{"formula": "monoclinic HfO2", "sg": "P2_1/c", "case": "sulfur–silicon complex (S_O–Si_Hf), charge -1, spin 1/2, on the O site with 4 Hf at a mean 2.20 Å, about C1 symmetry, nucleus: O with 1 Si at 1.70 Å and 2 Hf at 2.12 to 2.13 Å, 1.7 Å from the atom with the most spin", "xc": "HSE06 hybrid DFT", "remark": "this charge is never the stable one", "principal ¹⁷O hyperfine value (smallest in size) [MHz]": -49.7, "principal ¹⁷O hyperfine value (middle in size) [MHz]": -50.8, "principal ¹⁷O hyperfine value (largest in size) [MHz]": -71.4, "core-polarization part of the isotropic ¹⁷O hyperfine coupling [MHz]": 4.43}
{"formula": "Ta(CH3O)4(NH2)* dissociation into Ta(CH3O)4* + NH2* on the nitrogen-terminated (10-11) surface of ε-TaN", "xc": "rev-vdW-DF2", "Ta-N distance in the transition state (breaking bond) [Å]": 3.02, "magnitude of the transition state's imaginary frequency (rigid slab) [cm-1]": 206, "net Bader charge on the adsorbate in the transition state [e]": -0.76, "zero-point correction to the forward barrier [eV]": -0.06}
{"formula": "gaseous WCp2", "case": "name: bis(cyclopentadienyl)tungsten", "xc": "binary-encounter-Bethe (BEB) theory on G0W0 levels//ωB97X-D3(BJ)", "remark": "not checked against measurements", "total electron-impact ionization cross section at 8 eV [Å²]": 1.35, "total electron-impact ionization cross section at 10 eV [Å²]": 3.23, "total electron-impact ionization cross section at 12 eV [Å²]": 5.60, "total electron-impact ionization cross section at 15 eV [Å²]": 9.61, "total electron-impact ionization cross section at 20 eV [Å²]": 16.3, "total electron-impact ionization cross section at 30 eV [Å²]": 25.5}
{"formula": "B_i near the SiO2/Si(001) interface in model 2", "case": "0.6 Å into the Si from interface 1, bonded to 2 O + 1 Si at charge +1, bonded to 2 O + 1 Si at charge -1, Fermi level at the VBM of Si, against α-rhombohedral B", "xc": "HISS", "remark": "one site in one model; includes a wider rearrangement of the stack; not converged with the cell's size; not checked against measurements", "formation energy (charge +1) [eV]": 0.79, "formation energy (charge 0) [eV]": 1.24, "formation energy (charge -1) [eV]": 2.72}
{"formula": "elementary step AlCl3* → AlCl2* + Cl* on the Al/Ni-terminated NiAl(110) surface precovered by 3.0 Me-amd nm⁻²", "case": "1.64 nm² cell, Me-amd: N,N'-dimethylacetamidinate", "xc": "rev-vdW-DF2", "remark": "this method missed its lab check on clean surfaces' barriers; any barrier to entering the layer is left out", "energy of the transition state relative to the gas-phase reactant [eV]": -0.74}
{"formula": "conversion of Mo(acac)* and O* into Mo* and CH3C(O)2CHC(CH3)O* on an Mo(111) slab", "case": "acac: acetylacetonate", "xc": "harmonic transition-state theory on r2SCAN+rVV10//rev-vdW-DF2", "remark": "the same calculation in rev-vdW-DF2 missed its lab check on barriers; the saddle is only one stage's, and another may be higher; DFT didn't follow the whole path", "log10 of the forward rate constant in s⁻¹ (200 °C, per site at unit coverages)": -6.8, "log10 of the forward rate constant in s⁻¹ (300 °C, per site at unit coverages)": -3.4, "log10 of the forward rate constant in s⁻¹ (400 °C, per site at unit coverages)": -1.1, "log10 of the backward rate constant in s⁻¹ (300 °C, per site at unit coverages)": 3.3}
{"formula": "amorphous InGaZnO4 surface carrying 6.9 × 10¹⁴ OH/cm²", "case": "band of the Ga-O stretch of O bonded to Ga and Si (mixed with the antisymmetric Si-Cl stretch of Cl bonded to Si; the lower in wavenumber of 2 such; one mode per cell) at the reacting site after the step O-H* + O-Si(SiCl3)Cl2* → (O)2Si(SiCl3)Cl* + HCl (earlier: Si2Cl6 binds at O-H and loses Cl as HCl; SiCl3 = trichlorosilyl), in-plane cell area of 1.2 nm²", "xc": "DFT (PBEsol)", "remark": "one small patch, and a learned potential made the glass; another conformer than in r2SCAN+rVV10; the product may have lower forms", "mean length of the stretching bonds [Å]": 1.830}
{"formula": "clean GaAs(110) with adsorbed NF3", "case": "undissociated, 0.74 molecules/nm²", "xc": "r2SCAN+rVV10", "remark": "at best metastable, as a reacted form is lower in r2SCAN+rVV10", "deformation energy of the surface [eV]": 0.01, "deformation energy of the adsorbate [eV]": 0.01, "interaction energy of the deformed adsorbate and surface [eV]": -0.26, "nonlocal dispersion term of the adsorption energy [eV]": -0.16, "zero-point energy change on adsorption [eV]": 0.02, "highest harmonic wavenumber of the adsorbate [cm-1]": 1045}
{"formula": "SiCl(CH3)3 + CH3SH → Si(CH3)3(SCH3) + HCl protolysis transition state in the gas phase", "case": "singlet-state reaction", "xc": "ωB97X-D3(BJ)", "magnitude of the imaginary frequency [cm-1]": 150, "total Hirshfeld charge on the first reactant's atoms [e]": -0.33}
{"formula": "the aqueous cleavage of the Si-O bond of Si(OH)F2-OSi(OH)3 (a cluster model of SiO2) by H2F3⁻", "case": "3 further explicit waters, etchant at 1 mol/L, associative path", "xc": "PBE0-D3(BJ)/SMD//B3LYP-D4", "remark": "this method missed its lab check", "Gibbs energy of the reactant complex relative to the separated reactants (25 °C) [kJ/mol]": -12.2, "Gibbs energy of the first transition state relative to the separated reactants (Si-F forms, 25 °C) [kJ/mol]": 17.1, "Gibbs energy of the first intermediate relative to the separated reactants (adduct, 25 °C) [kJ/mol]": -6.6, "Gibbs energy of the second transition state relative to the separated reactants (H transfer, 25 °C) [kJ/mol]": 0.4, "Gibbs energy of the second intermediate relative to the separated reactants (adduct, 25 °C) [kJ/mol]": -12.5, "Gibbs energy of the third transition state relative to the separated reactants (Si-F forms and H transfer, 25 °C) [kJ/mol]": 19.2}
{"formula": "a-Al2O3/(-201) β-Ga2O3 heterostructure", "case": "interstitial H (charge +1; 4.5 Å into the amorphous Al2O3 from the interface; nearest its centre are H at 0.0 Å, O at 1.0 Å and O at 1.8 Å) in a stack", "xc": "PBEsol on HSE06 geometries", "remark": "atoms' shifts narrowly missed their lab check; one small model of the interface; the glass has partly ordered; includes a wider rearrangement of the stack", "initial-state O 1s binding-energy shift caused by the defect (one atom 2.6 Å from the defect's centre) [eV]": 0.24, "initial-state O 1s binding-energy shift caused by the defect (one atom 2.9 Å from the defect's centre) [eV]": 0.29, "initial-state O 1s binding-energy shift caused by the defect (one atom 3.0 Å from the defect's centre, the lower in value of 2 sorts there) [eV]": 0.15, "initial-state O 1s binding-energy shift caused by the defect (one atom 3.0 Å from the defect's centre, the higher in value of 2 sorts there) [eV]": 0.31, "initial-state O 1s binding-energy shift caused by the defect (one atom 3.2 Å from the defect's centre) [eV]": 0.36, "initial-state Al 2p binding-energy shift caused by the defect (one atom 3.2 Å from the defect's centre) [eV]": 0.29}
{"formula": "interstitial C at the asymmetric 35.4° grain boundary (1 -4 1)/(-11 -4 5) (Σ27) in fcc Ir", "case": "site ranked 1 of 148 from the most stable by a learned potential, 1.06 solute atoms per nm²", "xc": "r2SCAN meta-GGA", "shortest C-Ir distance [Å]": 1.94, "Bader charge of the C solute [e]": -0.51, "Voronoi volume of the C solute [Å³]": 12.5}
{"formula": "amorphous SiO2 with 4.1 OH per nm²", "case": "loss peak (mostly the Si-O stretch of O bonded to Hf and Si; the higher in wavenumber of 2 such) in the infrared difference spectrum (after less before, reacting groups only, field normal to the surface, 20 cm-1 line width) of the step (O)2HfCl2* + H2O → (O)2HfCl(OH)* + HCl (earlier: HfCl4 binds at O-H and loses Cl as HCl, then the grafted group loses Cl as HCl to another O-H), 1.5 nm² cell", "xc": "r2SCAN+rVV10", "remark": "such values missed their lab check in r2SCAN+rVV10; one small patch, and a learned potential made the glass; the product may have lower forms", "harmonic wavenumber [cm-1]": 1116}
{"formula": "amorphous In-Zn-O with In:Zn = 5:1", "case": "In atom (bonded to 5 O; 3.86 Å from the defect) at an O vacancy holding two H (charge +2; as one H on metal and a hydroxyl; the missing O was bonded to 2 In and 1 Zn; nearest metals Zn at 1.8 Å, In at 2.2 Å, In at 2.5 Å, In at 3.4 Å and In at 3.4 Å)", "xc": "r2SCAN meta-GGA", "remark": "such values missed their lab check, which had only other elements; a learned potential made the glass", "quadrupole coupling C_Q of ¹¹⁵In [MHz]": 205, "field-gradient asymmetry η": 0.62}
{"formula": "amorphous In-Zn oxide (In:Zn = 1:2)", "case": "O atom (bonded to 2 In and 2 Zn; 3.02 Å from the defect) at an O vacancy (charge +2; the missing O was bonded to 1 In and 3 Zn; nearest metals Zn at 2.5 Å, In at 2.8 Å, Zn at 2.9 Å, Zn at 3.0 Å and Zn at 3.1 Å)", "xc": "HSE06 on r2SCAN geometries", "remark": "such values missed their lab check; a learned potential made the glass", "quadrupole coupling C_Q of ¹⁷O [MHz]": 2.55}
{"formula": "the reaction SiH3CH3* → SiH2CH3* + H* on Si-terminated NiSi2(111) precovered with 5.2 CH3 per nm²", "case": "1.15 nm² cell", "xc": "optB88-vdW//rev-vdW-DF2", "remark": "not checked against measurements", "reaction energy (each species adsorbed separately) [eV]": -0.42}
{"formula": "wurtzite AlN", "sg": "P63mc", "case": "Zn on Al's site next to a vacancy of N, charge -1, spin 1/2, about Cs symmetry, nucleus: Zn with 3 N at 2.03 to 2.09 Å, part of the defect, 2.86 Å from the atom with the most spin", "xc": "HSE06 hybrid DFT", "remark": "the isotropic part lacks core polarization", "isotropic ⁶⁷Zn hyperfine coupling a [MHz]": 62.6, "axial ⁶⁷Zn hyperfine coupling b (A∥ = a + 2b) [MHz]": 4.58}
{"formula": "*BH2N(C(CH3)(NCH3))(CH3) → *BHN(C(CH3)(NCH3))(CH3) + *H over Ni(111)", "xc": "harmonic transition-state theory on r2SCAN+rVV10//rev-vdW-DF2", "remark": "the same calculation in rev-vdW-DF2 missed its lab check on barriers; a lower, chelated state may have been missed", "log10 of the forward rate constant in s⁻¹ (200 °C)": 10.5, "log10 of the forward rate constant in s⁻¹ (300 °C)": 11.1, "log10 of the forward rate constant in s⁻¹ (400 °C)": 11.5}
{"formula": "pristine InP(110)", "case": "reaction Bi(CH3)3(g) → Bi(CH3)2* + CH3* (dissociative adsorption; Bi(CH3)2 goes to the P atom and CH3 to the In atom) at two bonded surface atoms (bare In and bare P), in-plane supercell area of 1.47 nm²", "xc": "r2SCAN+rVV10", "remark": "so low a frequency is only rough", "lower bound on the transition state's imaginary frequency [cm-1]": 126}
{"formula": "AlCl3 adsorbed on Al/Co-terminated CoAl(110) precovered with 3.3 PF3 per nm²", "case": "0.91 nm² cell", "xc": "rev-vdW-DF2", "net Bader charge on the adsorbate [e]": -0.10, "work function change on adsorption [eV]": 0.32, "highest harmonic wavenumber of the adsorbate [cm-1]": 537}
{"formula": "an extra In atom in amorphous WSi2", "case": "relaxed from the largest voids, mean over sites", "xc": "RPBE on r2SCAN geometries", "remark": "not checked against measurements; a learned potential made the glass", "solution energy (against bulk In) [eV]": 1.38}
{"formula": "amorphous Ga-Zn-O with Ga:Zn = 1:2", "case": "O atom (bonded to 2 Ga and 2 Zn; 2.74 Å from the defect) at an O vacancy holding two H (charge +2; as one H on metal and a hydroxyl; the missing O was bonded to 2 Ga and 1 Zn; nearest metals Ga at 1.9 Å, Ga at 1.9 Å, Ga at 2.9 Å, Zn at 3.0 Å and Zn at 3.3 Å)", "xc": "r2SCAN meta-GGA", "remark": "such values missed their lab check; a learned potential made the glass", "quadrupole coupling C_Q of ¹⁷O [MHz]": 2.14, "field-gradient asymmetry η": 0.76}
{"formula": "bare monoclinic ZrO2(001)", "case": "etch step HF(g) → F (on 1 Zr) + H (on 1 O), with the surface's Zr-O formed, and Zr-O parted (HF splitting its H-F bond, starting over Zr and O), 1.07 nm² cell", "xc": "r2SCAN+rVV10", "remark": "the surface is metastable, as it has a lower form", "highest occupied level of the slab (before the step, relative to vacuum) [eV]": -7.34, "lowest unoccupied level of the slab (before the step, relative to vacuum) [eV]": -3.37, "change in the cell's outward dipole (with the products adsorbed, from the surface before the step) [e Å]": -0.16}
{"formula": "clean Cu(110)", "case": "ordered monolayer of the amine C8H19N (R-NH2 → RNH2*, R = octyl), Γ = 3.72 molecules nm⁻², 1/cell", "xc": "rev-vdW-DF2", "number of gauche bonds in the tails [per cell]": 0, "mean number of bonds to the surface [per molecule]": 1, "bond length from the molecule's N to the surface's Cu [Å]": 2.08}
{"formula": "HfSiO4", "sg": "I4_1/amd", "case": "aluminum–titanium complex (Al_Si–Ti_Hf), energetically preferred configuration in each charge state", "xc": "HSE06 hybrid DFT", "remark": "the supercell may bias an open shell's anisotropy; not checked against measurements", "change in formation energy at a hydrostatic volume change of -1.5% (charge +1, Fermi level at the valence band top) [meV]": -31, "change in formation energy at a hydrostatic volume change of +1.5% (charge +1, Fermi level at the valence band top) [meV]": 23, "change in formation energy at -2% biaxial strain in the (001) plane (charge +1, Fermi level at the valence band top) [meV]": -248, "change in formation energy at +2% biaxial strain in the (001) plane (charge +1, Fermi level at the valence band top) [meV]": 191, "change in formation energy at -1% strain under uniaxial stress along [100] in the most favourable orientation (charge +1, Fermi level at the valence band top) [meV]": -80, "change in formation energy at +1% strain under uniaxial stress along [100] in the most favourable orientation (charge +1, Fermi level at the valence band top) [meV]": 21}
{"formula": "ordered Mg0.75Cd0.25Te", "sg": "P-43m", "case": "phosphorus replacing magnesium, atomically ordered alloy", "xc": "r2SCAN+rVV10 with HSE06 band edges", "remark": "such peaks were too low in GaN", "emission peak if radiative (hole capture at charge 0) [eV]": 0.76}
{"formula": "hydroxylated α-Al2O3(1-102), with 4.1 terminal OH and 4.1 bridging OH per nm²", "case": "ordered monolayer of the aminosilane C8H21NSi (O-H* + R-SiMe2(NMe2) → O-SiMe2R* + HNMe2, R = butyl), 2.74 molecules per nm², 2 per cell", "xc": "BEEF-vdW on rev-vdW-DF2 geometries", "remark": "not checked against measurements", "reaction energy per molecule (from the uncoated surface and the gas, negative if favourable) [eV]": -1.01}
{"formula": "beta-Ga2O3", "sg": "C2/m", "case": "beryllium–chlorine complex (Be_Ga–Cl_O), charge +1, spin 1/2, on the Ga site with 4 O at a mean 1.84 Å and the O site with 3 Ga at a mean 1.91 Å, about C1 symmetry, nucleus: Ga with 6 O at 1.91 to 2.10 Å, 2.1 Å from the atom with the most spin", "xc": "HSE06 hybrid DFT", "remark": "the sign means little, as η is near 1", "quadrupole coupling eQVzz/h of ⁶⁹Ga [MHz]": 14.1, "field-gradient asymmetry η": 0.96}
{"formula": "acid hydrolysis of the Si–O bond in the low-k organosilicate cluster model Si(CH3)(OH)2-OH by aqueous H3O⁺", "case": "associative attack at 1 molar etchant, with 3 more water molecules included explicitly", "xc": "PBE0-D3(BJ)/SMD//B3LYP-D4", "remark": "this method missed its lab check; probably too high, as the hydronium must stay beside the bond", "Gibbs energy barrier at 25 °C (largest rise from the reactants or any minimum reached first) [kJ/mol]": 80.5, "log10 of the Eyring rate per bond in s⁻¹ (25 °C, 1 mol/L of etchant)": -1.3}
{"formula": "Ni3Si", "sg": "Pm-3m", "case": "Zn on Si's site, rich limits set by the pure elements or spontaneous vacancies, ignoring other compounds", "xc": "optB86b-vdW on r2SCAN geometries", "remark": "not checked against measurements", "solution energy (Ni-rich, Zn from bulk Zn) [eV]": -0.52, "solution energy (Si-rich, Zn from bulk Zn) [eV]": 1.29}
{"formula": "wet-etch step in which aqueous OH⁻ and N(CH3)4⁺ together break the Si-Ge bond of the SiGe model SiH3-GeH3", "case": "3 additional explicit water molecules, 1 M preassociated etchant, associative pathway", "xc": "LC-ωPBE-D3(BJ)/SMD//B3LYP-D4", "remark": "this method missed its lab check", "Gibbs energy of the reactant complex relative to the separated reactants (25 °C) [kJ/mol]": 23.7, "Gibbs energy of the first transition state relative to the separated reactants (Si-O forms, 25 °C) [kJ/mol]": 49.6, "Gibbs energy of the first intermediate relative to the separated reactants (adduct, 25 °C) [kJ/mol]": 29.2, "Gibbs energy of the second intermediate relative to the separated reactants (with the bond broken and a new group on the center, 25 °C) [kJ/mol]": 22.8, "Gibbs energy of the third transition state relative to the separated reactants (H transfer, 25 °C) [kJ/mol]": 23.6, "Gibbs energy of the product complex relative to the separated reactants (25 °C) [kJ/mol]": -57.7}
{"formula": "a shorted capacitor of wurtzite Al0.67Sc0.33N (0001) between Pt(111) electrodes", "case": "8 cation planes thick, ordered alloy with zigzag chains of the rarer cation, fcc Pt strained to fit the film, abrupt single-domain model, with Sc in place of all the outermost cations at its top interface, polarized toward the top interface", "xc": "HSE06 band edges on the r2SCAN+rVV10 line-up", "remark": "this method missed its lab check", "electron barrier (interface that the polarization points away from) [eV]": 2.30, "electron barrier (interface that the polarization points toward) [eV]": 3.41, "hole barrier (interface that the polarization points away from) [eV]": 2.02, "hole barrier (interface that the polarization points toward) [eV]": 0.91}